Computed values

r²SCAN run on GaAs (F-43m), Frank partial of interstitial type, Burgers vector 1/3⟨111⟩, line along ⟨110⟩, fault plane (111), core structure: 5/7 ring, with every atom fourfold, dipole array with cores 20 Å apart (remark: not checked against measurements; the cell has little or no gap, so it may not be converged) finished: smallest Ga-As bond distance at the As core of the dislocation = 2.36 Å, d_max(Ga–As) at the As core = 2.61 Å, shortest As–As bond in the As dislocation core = 2.40 Å, maximum As–As bond length at the As core = 2.71 Å